Calculated properties

## KSbO3 [Fd-3m], at 600 K
r²SCAN results
median free path ℓ of the phonons that carry heat: 3.4 nm
median vg (heat carriers): 2.7 km s⁻¹
median relaxation time of heat-carrying phonons: 1.3 ps

## BiIn₂S₄ [P4/nnc, No. 126], temp. 300 K
r2SCAN+rVV10 results
median free path ℓ of the phonons that carry heat: 24 nm
median vg (heat carriers): 1.6 km s⁻¹
median relaxation time of heat-carrying phonons: 16 ps

## Bi3Al5S12 [Ia-3d], at 300 K
r²SCAN results
median free path ℓ of the phonons that carry heat: 2.2 nm
median vg (heat carriers): 1.5 km s⁻¹
median relaxation time of heat-carrying phonons: 2.0 ps

## HfZrSeS₅ [Pm, No. 6], temp. 300 K
r2SCAN+rVV10 results
median free path ℓ of the phonons that carry heat: 69 nm
median vg (heat carriers): 2.4 km s⁻¹
median relaxation time of heat-carrying phonons: 24 ps

## In4GeS3 [I4/mmm], at 300 K
r²SCAN results
median free path ℓ of the phonons that carry heat: 7.3 nm
median vg (heat carriers): 2.1 km s⁻¹
median relaxation time of heat-carrying phonons: 3.6 ps

## AgMgNiF₆ [C2/c, No. 15], temp. 300 K
r2SCAN+U results
median free path ℓ of the phonons that carry heat: 17 nm
median vg (heat carriers): 2.3 km s⁻¹
median relaxation time of heat-carrying phonons: 7.5 ps

## scandium bromide (ScBr₃) [R-3, No. 148], temp. 600 K
r2SCAN+rVV10 results
median free path ℓ of the phonons that carry heat: 7.1 nm
median vg (heat carriers): 1.6 km s⁻¹
median relaxation time of heat-carrying phonons: 4.1 ps

## tantalum tetratelluride (TaTe₄) [P4/ncc, No. 130], temp. 600 K
r2SCAN+rVV10 results
median free path ℓ of the phonons that carry heat: 36 nm
median vg (heat carriers): 2.0 km s⁻¹
median relaxation time of heat-carrying phonons: 18 ps

## ErScS3 [Pnma], at 600 K
r²SCAN results
median free path ℓ of the phonons that carry heat: 3.5 nm
median vg (heat carriers): 2.0 km s⁻¹
median relaxation time of heat-carrying phonons: 2.2 ps

## BaLaCrO₄ [I4mm, No. 107], temp. 300 K
r2SCAN+U results
median free path ℓ of the phonons that carry heat: 36 nm
median vg (heat carriers): 3.1 km s⁻¹
median relaxation time of heat-carrying phonons: 10 ps

## Ga₂SiO₄F₂ [Pnma, No. 62], temp. 600 K
r²SCAN results
median free path ℓ of the phonons that carry heat: 42 nm
median vg (heat carriers): 4.0 km s⁻¹
median relaxation time of heat-carrying phonons: 9.3 ps

## BaSr₃S₄ [P4/mmm, No. 123], temp. 300 K
r2SCAN+rVV10 results
median free path ℓ of the phonons that carry heat: 47 nm
median vg (heat carriers): 2.4 km s⁻¹
median relaxation time of heat-carrying phonons: 18 ps